DFT results

- bare non-crystalline InGaZnO$_4$, surface O atom (bonded to Ga, and to Si of the adsorbate; 0.2 Å above the adsorbate-free surface's top heavy atom) beside reacted SiH4 (split into SiH3 (on O) and H (on Ga)), adsorbed at an areal density of 0.86/nm²: r²SCAN+rVV10 (remark: one small patch, and a learned potential made the glass; other products may be lower) d(O–Ga) 1.79 Å, O(surface)-Si(adsorbate) bond distance 1.64 Å
- MoO$_2$F$_2$ + Si$_2$H$_6$ → MoH(O)$_2$F + SiH$_3$SiH$_2$F TS (ligand exchange, gas phase), singlet PES: ωB97X-D3(BJ) d(Si–F) of the forming bond 1.84 Å, Si–F Mayer bond order (forming bond) 0.56